Within MACE-MPA-0+D3(BJ) (machine-learned potential), a Ga₄InP₅(11-20) slab (space group R3m) (7.8 Å thick layer) is found to have a surface energy σ of 0.89 J/m^2.
Within r2SCAN meta-GGA, a rutile O₂W(101) slab (4.7 Å thick layer) (remark: doubtful: the cells may differ in a second way, such as a distortion that only some of them made, so their differences needn't come from the stated change) is found to have a surface energy σ of 1.33 J/m^2.
an Au₂CuSn₄(001) slab (space group C2/m) (5.9 Å thick layer) was studied in PET-OMAD-S (machine-learned potential), where its surface energy σ equals 0.50 J/m^2.
an Al₂AuSc₃(110) slab (space group P4/mmm) (7.2 Å thick layer) was studied in r2SCAN meta-GGA, where its surface energy σ equals 1.36 J/m^2.